Calculated properties

alpha-Al2O3 (R-3c), Cl on O's site next to Ga on Al's site, charge 0, spin 1/2, about C1 symmetry, nucleus: O with 3 Al at 1.81 to 1.91 Å, 2.47 Å from the atom with the most spin | HSE06 (remark: this charge is never the stable one; the sign means little, as η is near 1) | ¹⁷O quadrupole coupling constant 2.74 MHz | η 0.93
monoclinic HfO2 (P21/c), Ca on Hf's site next to W on Hf's site, charge +1, spin 1/2, about C1 symmetry, nucleus: O with 3 Hf at 2.04 to 2.19 Å, 2.8 Å from the atom with the most spin | DD-PBE0 on HSE06 geometries (remark: this charge is never the stable one; the sign means little, as η is near 1) | ¹⁷O quadrupole coupling constant -1.40 MHz
ordered Hf₀.₅Zr₀.₅O₂ (Pc), chromium replacing hafnium (Cr(Hf)), polar orthorhombic phase, Hf and Zr in alternate (001) planes, charge -1, spin 3/2, about C1 symmetry, nucleus: O with 1 Cr at 2.10 Å, 2 Zr at 2.13 to 2.30 Å and 1 Hf at 2.24 Å, 2.1 Å from the atom with the most spin | DD-PBE0 on HSE06 geometries (remark: the sign means little, as η is near 1) | ¹⁷O quadrupole coupling constant 1.18 MHz
monoclinic ZrO₂ (P2₁/c), silver replacing zirconium (Ag(Zr)), charge -2, spin 1/2, about C1 symmetry, nucleus: O with 4 Zr at 2.12 to 2.28 Å, 4.49 Å from the atom with the most spin | r²SCAN on HSE06 geometries | ¹⁷O quadrupole coupling constant -0.74 MHz | local spin population from Voronoi analysis 0.014 electrons